* Si₀.₅Ge₀.₅(100)-(2×1) surface, each dimer atom capped by one H, etch step (*Ge)2(*SiH)GeH + HF(g) → (*Ge)2(*SiH)GeF + H2(g) (HF replacing H), surface unit cell of 1.22 nm²: r2SCAN+rVV10 (remark: one random arrangement of the alloy) ZPE(TS) − ZPE(adsorbed state) -0.10 eV, ΔZPE of the transition state relative to the separated reactants -0.05 eV, ZPE correction to E_ads before reaction 0.04 eV, zero-point energy correction to the reaction energy, from separated reactants to separated products -0.12 eV
* a free-standing (001) film of 6 cation layers cut from polar orthorhombic (Pca21) ZrO2, polar axis c, 1×2 cell, with 2 × (OH⁻ added on the positive face and H⁺ added on the negative face), doped with 1 Si for Zr per 53 Å² cell, dopants in the middle layers: LDA on r2SCAN+rVV10 geometries (remark: not checked against measurements; sensitive to the arrangement of H; its sign can depend on which middle layer the dopants took) change in E_vac(positive polar face) − E_vac(negative polar face) due to doping 0.88 eV
* *BHN(C(CH₃)(NCH₃))(CH₃) → *Me-amd + *BH over Cu(111), Me-amd: N,N'-dimethylacetamidinate: harmonic transition-state theory on optB88-vdW//rev-vdW-DF2 (remark: the same calculation in rev-vdW-DF2 missed its lab check on barriers) log₁₀ of the forward rate constant k_f (s⁻¹) at 200 °C 2.0, log₁₀ of the forward rate constant k_f (s⁻¹) at 300 °C 4.0, log₁₀ of the forward rate constant k_f (s⁻¹) at 400 °C 5.3, log10 of the reverse rate coefficient in s⁻¹ per surface site at 300 °C, for unit coverages of the reacting species 10.1
* gaseous [CuH]2, name: copper monohydride dimer: ωB97M-V//ωB97X-D3(BJ) Cu 4s AO contribution to the excess-electron MO (optimized anion) 71 %, H 1s AO contribution to the excess-electron MO (optimized anion) 14 %, added-electron orbital character not attributable to occupied free-atom shells (geometry-optimized anion) 11 %, root-mean-square orbital radius r_rms of the excess electron (relaxed anion) 2.3 Å
* tetragonal (P42/nmc) ZrO2 with Y on 6.25% of the cation sites and compensating vacancies on 1.56% of the O sites, clamped to the polar phase's (111) plane at +3% biaxial strain, in its own lowest orientation, one quasi-random Zr30Y2O63 cell: LDA (remark: the same calculation in r2SCAN+rVV10 missed its lab check; the tetragonal cell is distorted, and is tetragonal only on average) direction-averaged clamped-strain static permittivity 42.2, static relative permittivity perpendicular to the film plane, strain held fixed, 4-fold axis inclined about 55° to the normal 24.9, lowest principal static dielectric constant at constant strain 21.8, intermediate principal static dielectric constant at constant strain 36.9, highest principal static relative permittivity at constant strain 67.9
* SiBrI* on the Si-terminated hexagonal MoSi₂(101̄1) surface: RPBE//rev-vdW-DF2 (remark: the same calculation in rev-vdW-DF2 missed its lab check; the surface itself rearranges; some starts fell apart, so it may be short-lived) ΔE_form (ref. HBr(g), SiH₄(g), HI(g), H₂(g)) -1.70 eV
* amorphous phase of InGaZnO₄ (270 K/ps quench), O atom (bonded to 1 In, 1 Ga and 1 Zn; 3.18 Å from the defect) at an O vacancy (charge 0; the missing O was bonded to 3 In and 1 Ga; nearest metals In at 1.5 Å, In at 2.1 Å, In at 2.4 Å, Ga at 2.8 Å and In at 3.7 Å): r2SCAN (remark: not checked against measurements; a learned potential made the glass; with the core hole its sign may differ) O 1s binding energy shift in the initial-state approximation, relative to the O mean in the pristine film -0.50 eV, change in the atom's initial-state O 1s binding energy on introducing the defect 0.25 eV
* amorphous Ta3N5, reaction Ta-N + HF → Ta-F + H-N of one molecule with one Ta-N bond, at one 1.91 Å bond picked for a low product, with the attacked Ta bonded to 4 N, and the leaving N to 3 Ta at angles of 109° and 133° to the bond: r2SCAN+rVV10 (remark: a learned potential made the glass; other bonds change too; the molecule splits at another bond first; the attacked bond doesn't fully break) ZPE correction to ΔE_rxn (relative to the separated gas molecule and glass) 0.09 eV